Ti3TaAl2C2 in P3m1, (11-20) surface, 6.1 Å film by r2SCAN → E_surf 2.67 J/m2